First-principles data

compound; theory; remark; log10 of the desorption rate constant in s⁻¹ (200 °C); log10 of the desorption rate constant in s⁻¹ (300 °C); log10 of the desorption rate constant in s⁻¹ (400 °C)
MoI3/Mo(110) adsorption system; detailed balance with unit sticking on RPBE//rev-vdW-DF2; "the same calculation in rev-vdW-DF2 missed its lab check on binding energies; a bond is so stretched that an adsorbate may be little more than its pieces; some starts fell apart, so it may be short-lived"; -33.7; -24.6; -18.2
atomic Br adsorbed on Si-terminated tetragonal MoSi2(112); detailed balance with unit sticking on RPBE//rev-vdW-DF2; the same calculation in rev-vdW-DF2 missed its lab check on binding energies; -16.5; -11.2; -7.5